crystal; system; method; maximum distance from Fe to its first-shell neighbors [Å]; average Poisson strain [%]
marcasite FeS2; +1.5% strain applied along the [001] axis; GGA-PBEsol; 2.223; -0.339